First-principles data

At the PBEsol level, the (11-20) face of cadmium carbodiimide (CdCN₂) (R-3m, #166) (film 12.3 angstroms in thickness) shows a valence band maximum below the vacuum level of 4.95 eV.
According to HISS, Fr₅AuBr₄ (100) (I4/mmm, #139) (film 10.3 angstroms in thickness) has a valence band maximum below the vacuum level of 4.62 eV.
At the r2SCAN+D3(BJ)-ATM level, IrSbAs (100) (P2₁/c, #14) (film 11.6 angstroms in thickness) shows a valence band maximum below the vacuum level of 4.93 eV.
According to r²SCAN, NiTi₂O₅ (001) (Cmcm, #63) (film 14.8 angstroms in thickness) has a valence band maximum below the vacuum level of 4.93 eV.
According to vdW-DF2, a slab cut parallel to the (100) plane of SrZnAsF (thickness t ≈ 8 Å) has a valence band maximum below the vacuum level of 3.91 eV.
At the HSE06 level, Mg₂HgZnS₄ (11-20) (P3m1, #156) (film 8.0 angstroms in thickness) shows a valence band maximum below the vacuum level of 6.69 eV.
At the HISS level, the (11-20) surface of TlCoBiCl6 (P312) (6.7 Å film) shows a valence band maximum below the vacuum level of 8.38 eV.
At the r2SCAN+D4 level, Al₂NP (010) (Cm, #8) (film 6.9 angstroms in thickness) shows a valence band maximum below the vacuum level of 5.64 eV.
According to rVV10, a 2D sheet of USeO₅ (P2₁/m, #11) (2-layer-thick film) has a valence band maximum below the vacuum level of 7.20 eV.
At the HSE06+D3(BJ) level, a sheet of ZrSnS4 (C2/m) (1 layer) shows a valence band maximum below the vacuum level of 7.28 eV.
At the MS1 level, Ruddlesden-Popper dibarium stannate (100) (film 10.4 angstroms in thickness) shows a valence band maximum below the vacuum level of 4.05 eV.
At the LAK level, Sn₄OF₆ (010) (P2₁2₁2₁, #19) (film 10.7 angstroms in thickness) shows a valence band maximum below the vacuum level of 5.79 eV.